crystal  system  method  remark  log₁₀ of the forward rate constant k_f (s⁻¹) at 200 °C  log₁₀ of the forward rate constant k_f (s⁻¹) at 300 °C  log₁₀ of the forward rate constant k_f (s⁻¹) at 400 °C  log₁₀(k_−1/s⁻¹), reverse step, per site with θ = 1 for each reacting adsorbate, T = 300 °C
cyclo[C(C(C)(CH₃))CHCHC(CH₂)CHCH](ads) → cyclo[C(C(C)(CH₃))CHCHC(CH)CHCH](ads) + H(ads) on Ru(101̄1)  -  harmonic transition-state theory on r2SCAN+rVV10//rev-vdW-DF2  the same calculation in rev-vdW-DF2 missed its lab check on barriers  9.2  9.9  10.3  7.7
the reaction Mo(C6H6)(CO)* → Mo(CO)* + C6H6* on Mo(110) precovered with 8.0 O per nm²  1.12 nm² cell  harmonic transition-state theory on RPBE//rev-vdW-DF2  the layer rearranges into a higher form than its reference, and a lower one may exist; the barrier may be too high, as the path starts above the reactants' lowest state; only an estimate, as no saddle converged  -12.6  -8.1  -5.0  2.4